Calculated properties

| Formula | Symmetry | Functional | Result |
|---|---|---|---|
| Ca2WTeO8 | I-4 | r²SCAN | length of lattice vector a 5.263 angstrom; lattice parameter c 11.36 angstrom; theoretical density 5.483 g/cc; nearest-neighbor distance averaged over all atoms 1.920 angstrom; distance from oxygen to the closest atom in its first coordination shell 1.802 angstrom; longest O–X distance (X = first-shell neighbor) 1.829 angstrom |
| Pb2SnTiO6 | Fm-3m | PBEsol | length of lattice vector a 7.992 angstrom; theoretical density 8.810 g/cc; nearest-neighbor distance averaged over all atoms 2.134 angstrom; distance from tin to the closest atom in its first coordination shell 2.047 angstrom; longest Sn–X distance (X = first-shell neighbor) 2.047 angstrom |